DFT results

Task: estimate the PBEsol result for Hf4VCN4 in R3m.
Answer: DOS within ~0.2 eV of EF 0.428 states/eV per atom

Task: estimate the revPBE result for Pt in Fm-3m.
Answer: DOS within ~0.2 eV of EF 1.925 states/eV per atom, ⟨vF⟩ 3.927 10⁵ m/s, Hill shear modulus 55.41 GPa, Young's modulus (Voigt–Reuss–Hill average) 154.0 GPa, c11 287.3 GPa and c12 205.1 GPa
Experiment gives it a shear modulus of 61 GPa (polycrystal, 291 K, pure, cast), a Young's modulus of 170 GPa (fcc), a C11 of 346.7 GPa (single crystal, 300 K) and a C12 of 251 GPa (cubic, single crystal, 298 K).

Q: What does LDA give for LuIn3 in Pm-3m (-3.6% biaxial strain in the (001) plane, other dimensions held)?
A: The DOS within ~0.2 eV of EF is 0.423 states/eV per atom.

Q: What does PBEsol give for Cd3SbAs in Cmme (pressure: 1.5 GPa)?
A: The DOS within ~0.2 eV of EF is 0.280 states/eV per atom.

Task: estimate the r²SCAN+SOC result for ordered Hf0.5Ti0.5N in P-6m2.
Answer: DOS within ~0.2 eV of EF 0.273 states/eV per atom

Q: What does PBEsol give for orthorhombic RhGe (ε = +2.4% along [100], all other strain components zero)?
A: The DOS within ~0.2 eV of EF is 0.463 states/eV per atom, the E_strain is 8.171 meV/atom and the tension-positive uniaxial stress is 7.303 GPa.

Q: What does PBE give for HfCrN2 in P4/mmm?
A: The DOS within ~0.2 eV of EF is 0.330 states/eV per atom, the ⟨vF⟩ is 6.089 10⁵ m/s, the spin polarization near EF is 15.02 % and the largest atomic spin magnetic moment is 2.406 Bohr magnetons.

Q: What does rev-vdW-DF2 give for TaPtS4 (tantalum platinum sulfide) in P2/m?
A: The DOS within ~0.2 eV of EF is 0.581 states/eV per atom.

Q: What does AM05 give for ZrMoSi (zirconium molybdenum silicide) in P-62m (lattice parameters set to ZrRuSi values)?
A: The DOS within ~0.2 eV of EF is 0.988 states/eV per atom.

Q: What does LDA give for AgTe in F-43m?
A: The DOS within ~0.2 eV of EF is 0.753 states/eV per atom and the ⟨vF⟩ is 6.340 10⁵ m/s.

Q: What does PBE give for the Fe-Ni compound FeNi in R-3m?
A: The DOS within ~0.2 eV of EF is 0.890 states/eV per atom, the ⟨vF⟩ is 3.509 10⁵ m/s, the spin polarization near EF is -49.00 % and the largest atomic spin magnetic moment is 2.457 Bohr magnetons.
When Fe0.5Ni0.5 (alloy, Fm-3m) is measured, the ordered moment is 2.6 μB (for Fe, neutron diffraction and magnetometry).

Task: estimate the PBEsol result for the Ti-Nb-Mo compound Ti2NbMo3 in Cmmm (-2.4% equibiaxial strain in (001)).
Answer: DOS within ~0.2 eV of EF 1.158 states/eV per atom, E_strain 16.91 meV/atom and average in-plane stress (tensile positive) -6.464 GPa

Task: estimate the PBE result for TaNb in Cmmm (on the lattice of TaW).
Answer: DOS within ~0.2 eV of EF 1.304 states/eV per atom and ⟨vF⟩ 5.674 10⁵ m/s

Task: estimate the LAK result for AlP (aluminum phosphide) in P-6m2.
Answer: DOS within ~0.2 eV of EF 0.245 states/eV per atom, ⟨vF⟩ 13.24 10⁵ m/s and relative energy vs. the wurtzite polymorph 736.7 meV/atom

Q: What does PBE give for the Pd-Cd compound PdCd2 in I4/mcm (remark: doubtful)?
A: The DOS within ~0.2 eV of EF is 0.257 states/eV per atom.

Task: estimate the PBE result for ordered PtGe0.5Si0.5 in Pmc2_1 (+2% equibiaxial strain in (001)).
Answer: DOS within ~0.2 eV of EF 0.281 states/eV per atom, E_strain 8.732 meV/atom and average in-plane stress (tensile positive) 4.101 GPa